First-principles data

| Formula | Symmetry | Functional | Result |
|---|---|---|---|
| Mg2Ag2Bi | P4/mbm | r²SCAN | imaginary part of the interband dielectric function at 0.5 eV 67; imaginary part of the interband dielectric function at 0.75 eV 45; imaginary part of the interband dielectric function at 1 eV 35; imaginary part of the interband dielectric function at 1.25 eV 38; imaginary part of the interband dielectric function at 1.5 eV 30; imaginary part of the interband dielectric function at 2 eV 22 |
| In4SnS7 | Pc | r2SCAN+rVV10 | bulk-to-shear modulus ratio 2.16; longitudinal sound velocity vL 3.25 km/s; transverse speed of sound 1.74 km/s; mean sound speed 1.94 km/s; Debye characteristic temperature 191 K; amorphous limit of the lattice thermal conductivity 0.41 W/(m·K) |
| CaLaPd2 | Amm2 | r²SCAN | average Bader charge of Ca 1.35 e; average Bader charge of La 1.40 e; average Bader charge of Pd -1.37 e |
| Ba4GeI3 | P2/c | r2SCAN+rVV10 | DOS at EF with SOC 0.35 per eV per atom |
| Zn2P4O12·8H2O | P-1 | r²SCAN | dNN(H–O) 0.97 Å; dNN(P–O) 1.47 Å; dNN(Zn–O) 2.01 Å |
| Nb2VMo2 | R-3m | r²SCAN | plasma frequency 5.90 eV; root-mean-square Fermi velocity 5.40 ×10⁵ m/s; ρ0λ product 8.22 ×10⁻¹⁶ Ω m²; lowest free-carrier plasma energy 5.87 eV; plasma frequency along the direction where it is highest 5.92 eV; figure of merit ρλ along the optimal transport axis 7.87 ×10⁻¹⁶ Ω m² |
| Rb2Pt3S4 | Fmmm | r2SCAN+rVV10 | cohesive energy per atom with spin-orbit coupling (SOC) 4.21 eV/atom |
| Sr2CuTeS5 | Cmc21 | r²SCAN | formation energy -1.1 eV/atom |
| ScAuIn | P-62m | r²SCAN | G 55.0 GPa; elastic modulus (E) 140 GPa; Poisson's ratio σ 0.28; ρ_calc 9.68 g/cc; incompressibility K 103 GPa; universal elastic anisotropy index 0.39 |
| C6H8Cl2CuN2 | C2/m | r2SCAN+rVV10 shifted to the HSE06 gap | photon energy hν at the 1 per micron onset of direct absorption 3.34 eV; theoretical absorption onset energy minus bandgap 0.04 eV; photon energy hν at the 10 per micron onset of direct absorption 3.35 eV; α at 589 nm (direct transitions only) 0.00 per μm; ideal solar cell efficiency for a 0.5 μm thick absorber with direct absorption only 1.0 % |
| Sc2Mg3Zn3 | Pm | r²SCAN | DOS at the Fermi level 0.46 per eV per atom |
| Ba2RuO2Se2 | C2/m | r²SCAN | magnetization M 0.0 μB per atom |